Simulation summary

## HfCp(NMe2)3 adsorbed on bare Rh(111), coverage 1.01 per nm², intact
vdW-DF2 results
shortest bond from adsorbate N to surface Rh: 2.25 Å